Computed values

Crystal	System	Theory	Remark	Log10 of the prefactor of the reaction from the adsorbed state in s⁻¹ (250 °C)	Log10 of the rate constant of the reaction from the adsorbed state in s⁻¹ (250 °C)	Log10 of the reverse rate constant in s⁻¹ (250 °C)	Log10 of the reaction probability per collision (250 °C)
amorphous HfO2 with 6.7 OH per nm²	reaction [C3H3N2]H* + Hf(NMe2)4 → [C3H3N2]Hf(NMe2)3* + HNMe2 (Hf(NMe2)4 = tetrakis(dimethylamido)hafnium) at a full inhibitor layer of imidazole (bound by imidazole + OH* → C3H3N2* + H2O; 3.3 per nm²), less one molecule per cell,, 1.19 nm² cell, gas at 10 Pa	transition-state theory on r2SCAN+rVV10	not checked against measurements; an unconfirmed saddle; one patch of a glass that a learned potential made; other bonds change too; with estimated vibrations	10.7	11.0	8.1	0.0